reaction AlH(N(CH3)2)2* → Al(N(CH3)2)2* + H* on Al/Ru-terminated RuAl(110) by RPBE//rev-vdW-DF2 (remark: the top lies below the separated reactants or products) => activation energy (E_a) relative to the adsorbed reactant state 0.14 eV, TS energy vs. gas-phase reactant -1.64 eV
dissociation of adsorbed CoI2 into adsorbed CoI and I on the Co/Si-terminated CoSi2(110) surface by RPBE//rev-vdW-DF2 (remark: DFT didn't follow the whole path) => activation energy (E_a) relative to the adsorbed reactant state 0.09 eV
the reaction HCOOH* → COOH* + H* on Ir(111) precovered with 1.9 hfac per nm², 1.61 nm² cell, hfac: hexafluoroacetylacetonate by RPBE//rev-vdW-DF2 (remark: the reactant is unbound in this method, so this means little) => activation energy (E_a) relative to the adsorbed reactant state 0.91 eV
splitting of adsorbed C2H5 into adsorbed CH3CH and one hydrogen adatom on the silicon-terminated (210) face of HfSi (axis lengths b < c < a) by RPBE//rev-vdW-DF2 => activation energy (E_a) relative to the adsorbed reactant state 0.97 eV
reaction ZrCpCl3* → ZrCpCl2* + Cl* on Al-terminated D023-ZrAl3(110) by r2SCAN+rVV10//rev-vdW-DF2 (remark: the same calculation in rev-vdW-DF2 missed its lab check) => activation energy (E_a) relative to the adsorbed reactant state 0.12 eV, TS energy vs. gas-phase reactant -1.60 eV
the reaction Mo((CH3)3CN)2(N(CH3)2)2* → Mo((CH3)3CN)(N(CH3)2)2* + (CH3)3CN* on Si-terminated tetragonal MoSi2(112) precovered with 4.8 H per nm², 1.65 nm² cell by optB88-vdW//rev-vdW-DF2 (remark: the same calculation in rev-vdW-DF2 missed its lab check on clean surfaces' barriers) => activation energy (E_a) relative to the adsorbed reactant state 1.66 eV, TS energy vs. gas-phase reactant -1.33 eV
decomposition of adsorbed WO2(C2H5)Cl to adsorbed WO2Cl and adsorbed C2H5 on the W(110) surface by RPBE//rev-vdW-DF2 => activation energy (E_a) relative to the adsorbed reactant state 0.86 eV
H loss from adsorbed CH3CH(CH3)OH to give CH3C(CH3)OH* and H* on Mo(110) after preadsorption of 2.3 C5H5 per nm², A = 1.75 nm² by optB88-vdW//rev-vdW-DF2 (remark: the same calculation in rev-vdW-DF2 missed its lab check on clean surfaces' barriers) => activation energy (E_a) relative to the adsorbed reactant state 0.99 eV
HCOOH* → HCO* + OH* on ruthenium(0001) with a preadsorbed chd layer of 1.3 molecules per nm², 1.59 nm² cell, chd: 1,3-cyclohexadiene by r2SCAN+rVV10//rev-vdW-DF2 (remark: the same calculation in rev-vdW-DF2 missed its lab check on clean surfaces' barriers; the search may have missed a lower arrangement of the layer) => activation energy (E_a) relative to the adsorbed reactant state 0.16 eV
the reaction Hf(MeCp)(NH2)* → Hf(MeCp)* + NH2* on Hf/N-terminated HfN(100) by RPBE//rev-vdW-DF2 => activation energy (E_a) relative to the adsorbed reactant state 1.24 eV
loss of one H atom from adsorbed CH3CH2CH to the surface, forming CH3CH2C* and H*, on Al-terminated Ni2Al3(10-11) by rev-vdW-DF2 (remark: this method missed its lab check) => activation energy (E_a) relative to the adsorbed reactant state 1.33 eV
Cl transfer to the surface (WOCl4* → WOCl3* + Cl*) on the Si-terminated (112) slab of tetragonal WSi2 with a preadsorbed I layer of 5.6 atoms nm⁻², A = 1.24 nm² by optB88-vdW//rev-vdW-DF2 (remark: the same calculation in rev-vdW-DF2 missed its lab check on clean surfaces' barriers; the surface itself rearranges; the layer rearranges into a higher form than its reference, and a lower one may exist; the layer has a lower arrangement that the search missed; the barrier may be too high, as the path starts above the reactants' lowest state; the saddle has no imaginary mode on a rigid slab; may include a further rebuilding of the surface) => activation energy (E_a) relative to the adsorbed reactant state 0.85 eV
Cl loss from SiHCl3* to give SiHCl2* and Cl* on the Si-terminated (110) facet of Mo3Si already carrying 8.9 Si adatoms per nm², A = 1.35 nm² by rev-vdW-DF2 (remark: this method missed its lab check on clean surfaces' barriers) => activation energy (E_a) relative to the adsorbed reactant state 0.69 eV, E_a,rev (from separately adsorbed products) 1.52 eV, TS energy vs. gas-phase reactant 0.22 eV
reaction Cu(acac)2* → Cu(CH3C(O)CHC(CH2)O)(acac)* + H* on Al/Cu-terminated θ-CuAl2(101), acac: acetylacetonate by RPBE//rev-vdW-DF2 (remark: it probably has a faster way to split) => activation energy (E_a) relative to the adsorbed reactant state 1.01 eV, TS energy vs. gas-phase reactant -1.14 eV
Rh(acac)(CO)2* → Rh(CO)2* + acac* on Rh(111) with 6.4 CH3 nm⁻² preadsorbed, 1.57 nm² cell, acac: acetylacetonate by optB88-vdW//rev-vdW-DF2 (remark: the same calculation in rev-vdW-DF2 missed its lab check on clean surfaces' barriers; DFT didn't follow the whole path) => activation energy (E_a) relative to the adsorbed reactant state 2.92 eV, E_TS(covered) − E_TS(clean), both relative to the gas phase 2.41 eV
reaction Ni(tmeda)Cl2* → Ni(tmeda)Cl* + Cl* on Ni/Si-terminated NiSi(111) precovered with 2.6 H per nm², 1.54 nm² cell, tmeda: tetramethylethylenediamine by r2SCAN+rVV10//rev-vdW-DF2 (remark: the same calculation in rev-vdW-DF2 missed its lab check on clean surfaces' barriers; an adsorbed state may be short-lived; may be bound too weakly, as this method favours another spin) => activation energy (E_a) relative to the adsorbed reactant state 0.21 eV
the reaction SiI2OCH3* → CH3O* + SiI2* on Si-terminated ZrSi2(021) (axes c < a < b) by RPBE//rev-vdW-DF2 (remark: a lower path, on which other bonds change too, may exist) => activation energy (E_a) relative to the adsorbed reactant state 1.03 eV
reaction AlH3(N(CH3)3)* → AlH2(N(CH3)3)* + H* on Al-terminated Al3Ta(110) precovered with 17.2 Al per nm², A = 1.4 nm² by r2SCAN+rVV10//rev-vdW-DF2 (remark: the same calculation in rev-vdW-DF2 missed its lab check on clean surfaces' barriers) => activation energy (E_a) relative to the adsorbed reactant state 0.32 eV, TS energy vs. gas-phase reactant -0.71 eV
elementary step Ta(HI)NI3(ad) → TaNI3(ad) + HI(ad) on ε-TaN(10-11) terminated by N atoms by optB88-vdW//rev-vdW-DF2 (remark: the same calculation in rev-vdW-DF2 missed its lab check; only an estimate, as no saddle converged) => activation energy (E_a) relative to the adsorbed reactant state 0.60 eV
CH2C(CH2)NCHC* → CH2C(CH2)N* + CHC* on Si-terminated NiSi2(111) with 15.6 preadsorbed Si atoms/nm², A = 1.15 nm² by rev-vdW-DF2 (remark: this method missed its lab check on clean surfaces' barriers; the surface itself rearranges; the barrier may be too high, as the path starts above the reactants' lowest state) => activation energy (E_a) relative to the adsorbed reactant state 1.37 eV
NbF5(ads) → NbF4(ads) + F(ads) on Si-terminated NbSi2(10-12), N(CH3)2-precovered at 3.3 nm⁻², A = 1.53 nm² by r2SCAN+rVV10//rev-vdW-DF2 (remark: the same calculation in rev-vdW-DF2 missed its lab check on clean surfaces' barriers; the surface itself rearranges; an adsorbed state may be short-lived; the search may have missed a lower arrangement of the layer; the top lies below the separated reactants or products) => activation energy (E_a) relative to the adsorbed reactant state -0.02 eV
elementary step CHCC* → CCC* + H* on the Al/Cu-terminated η2-CuAl(001) surface, with cell axes ordered b < c < a by rev-vdW-DF2 (remark: this method missed its lab check) => activation energy (E_a) relative to the adsorbed reactant state 2.21 eV
the reaction Si2Cl6* → 2 SiCl3* on Si-terminated TaSi2(10-12) precovered with 5.2 I per nm², 1.53 nm² cell by optB88-vdW//rev-vdW-DF2 (remark: the same calculation in rev-vdW-DF2 missed its lab check on clean surfaces' barriers; only an estimate, as no saddle converged) => activation energy (E_a) relative to the adsorbed reactant state 2.18 eV, TS energy vs. gas-phase reactant 1.41 eV